rhombohedral PbIn2SnO6 (R-3) was studied in HSE06 hybrid DFT, where its lattice parameter a equals 5.552 angstrom, its c-axis length equals 17.76 angstrom, its density equals 6.846 g cm⁻³, its average nearest-neighbor distance equals 2.148 angstrom, its d_min(Pb–first shell) equals 2.588 angstrom and its maximum distance from Pb to its first-shell neighbors equals 2.588 angstrom.
Within r2SCAN meta-GGA, rhombohedral Hf2Zr5C3N4 (R3m) (external pressure of 8 GPa) is found to have a lattice parameter a of 3.237 angstrom, a c-axis length of 55.50 angstrom, a density of 8.956 g cm⁻³, an average nearest-neighbor distance of 2.270 angstrom, a d_min(Zr–first shell) of 2.264 angstrom and a maximum distance from Zr to its first-shell neighbors of 2.339 angstrom.
Within HSE06 hybrid DFT, Rb2SiSb2 (Ibam) (-0.5% biaxial strain in the (010) plane) is found to have a lattice parameter a of 7.635 angstrom, a unit-cell edge length b of 14.71 angstrom, a c-axis length of 6.998 angstrom, a density of 3.741 g cm⁻³, an average nearest-neighbor distance of 3.041 angstrom and a d_min(Si–first shell) of 2.600 angstrom.
Within r2SCAN meta-GGA, Pb2FeTaO6 (Pmm2) (remark: not the ground state) is found to have a lattice parameter a of 3.961 angstrom, a unit-cell edge length b of 8.041 angstrom, a c-axis length of 4.134 angstrom, a density of 9.425 g cm⁻³ and an average nearest-neighbor distance of 2.022 angstrom.
monoclinic Na3CrH6 (C2/m) (-1% (001) biaxial strain) was studied in HSE06 hybrid DFT, where its lattice parameter a equals 9.249 angstrom, its unit-cell edge length b equals 5.356 angstrom, its c-axis length equals 5.429 angstrom, its density equals 1.891 g cm⁻³, its average nearest-neighbor distance equals 1.885 angstrom and its d_min(Na–first shell) equals 2.180 angstrom.
triclinic Co4Pt6Ni2CuAu3 (P1) was studied in DFT (PBEsol), where its lattice parameter a equals 4.608 angstrom, its unit-cell edge length b equals 5.433 angstrom, its c-axis length equals 9.603 angstrom, its density equals 16.57 g cm⁻³ and its average nearest-neighbor distance equals 2.537 angstrom.
orthorhombic Ir3Fe (Cmcm) (+2% (001) biaxial strain) was studied in DFT (PBEsol), where its lattice parameter a equals 5.487 angstrom, its unit-cell edge length b equals 9.483 angstrom, its c-axis length equals 4.210 angstrom, its density equals 19.18 g cm⁻³, its average nearest-neighbor distance equals 2.611 angstrom and its d_min(Ir–first shell) equals 2.610 angstrom. In experiments on unstrained Ir3Fe (chengdeite, Pm-3m), the density is 19.3 g/cm³ (X-ray density).
Pd4CuAgSn2 (P4/nmm) (at 8 GPa) was studied in r2SCAN meta-GGA, where its lattice parameter a equals 4.381 angstrom, its c-axis length equals 12.82 angstrom, its density equals 11.27 g cm⁻³, its average nearest-neighbor distance equals 2.697 angstrom, its d_min(Pd–first shell) equals 2.661 angstrom and its maximum distance from Pd to its first-shell neighbors equals 3.347 angstrom.
Within r2SCAN+rVV10, monoclinic Mo3VSe4Te4 (Pm) (-1.5% [010] uniaxial strain) is found to have a lattice parameter a of 5.960 angstrom, a unit-cell edge length b of 3.381 angstrom, a c-axis length of 13.78 angstrom, a density of 6.976 g cm⁻³, an average nearest-neighbor distance of 2.572 angstrom and a d_min(Te–first shell) of 2.686 angstrom.
Within HSE06 hybrid DFT, tetragonal Ga5As2Sb3 (I-4m2) (+1.6% [110] uniaxial strain) is found to have a lattice parameter a of 4.240 angstrom, a c-axis length of 29.56 angstrom, a density of 5.397 g cm⁻³, an average nearest-neighbor distance of 2.574 angstrom, a d_min(Ga–first shell) of 2.514 angstrom and a maximum distance from Ga to its first-shell neighbors of 2.634 angstrom.
orthorhombic CeCuHf2N4 (Cmcm) (+2.4% (001) biaxial strain) was studied in DFT (PBEsol), where its lattice parameter a equals 3.316 angstrom, its unit-cell edge length b equals 11.01 angstrom, its c-axis length equals 10.85 angstrom, its density equals 10.34 g cm⁻³, its average nearest-neighbor distance equals 2.091 angstrom and its d_min(Hf–first shell) equals 2.097 angstrom.
monoclinic CrGeF4 (C2/c) (external pressure of 3 GPa) was studied in HSE06 hybrid DFT, where its lattice parameter a equals 7.247 angstrom, its unit-cell edge length b equals 11.04 angstrom, its c-axis length equals 5.316 angstrom, its density equals 4.072 g cm⁻³, its average nearest-neighbor distance equals 1.974 angstrom and its ⟨d_NN⟩ (Cr site, 6-fold coordination) equals 2.117 angstrom.